Within ωB97M-V//ωB97X-D3(BJ), gaseous Sc(OH)(OiPr)2 (name: hydroxodiisopropoxoscandium) is found to have an energy of the optimised cation relative to the vertically ionised molecule of -0.70 eV.

Within ωB97M-V//ωB97X-D3(BJ), gaseous BCl2(hfac) (name: dichloro(hexafluoroacetylacetonato)borane) is found to have an energy of the optimised cation relative to the vertically ionised molecule of -0.82 eV and an energy change of the anion on relaxation from the neutral geometry of -0.53 eV.

Within ωB97M-V//ωB97X-D3(BJ), gaseous Co(CF3)(CO)4 (name: tetracarbonyl(trifluoromethyl)cobalt) is found to have an energy of the optimised cation relative to the vertically ionised molecule of -0.88 eV and an energy change of the anion on relaxation from the neutral geometry of -0.70 eV.